First-principles data

rSCAN gives orthorhombic Sc3LaAs4 in #65 a DOS within ~0.4 eV of E_F of 0.121 states/eV per atom. r²SCAN gives cubic Fe2NbMg in #225 (remark: doubtful) a c11 of 80.25 GPa, a c12 of 107.8 GPa, a c44 of 60.45 GPa and a Γ-point frequency of the computational cell's topmost phonon branch of 316.9 1/cm. DFT-LDA gives hexagonal Ga2Pt4VZr in #187 (m/n superlattice, m = 1, n = 1) a ΔE_f of -0.7 eV atom⁻¹. OFR2 predicts that hexagonal Al3CuTi2 in #187 has a ΔE_f of -0.4 eV atom⁻¹. r²SCAN gives tetragonal Ga2SSe2 in #109 a V/N of 28 Å^3/atom. HISS+SOC predicts that monoclinic SnTi6GeN2 in #12 (m/n superlattice, m = 2, n = 2) has a DOS within ~0.4 eV of E_F of 0.416 states/eV per atom. PET-OMat-S (machine-learned potential) gives tetragonal Al2CuCo2 in #107 a c44 of 126.7 GPa, a Γ-point frequency of the computational cell's topmost phonon branch of 357.9 1/cm, a Poisson's ratio ν_H in the Hill approximation of 0.274, a v_L (polycrystal) of 6.483 km/s, a transverse sound velocity v_t of the polycrystalline aggregate of 3.619 km/s and a θ_D^el of 526.9 K. GGA-PBEsol gives trigonal Ni4LuYSb2 in #164 (m/n superlattice, m = 2, n = 2) a DOS within ~0.4 eV of E_F of 0.622 states/eV per atom.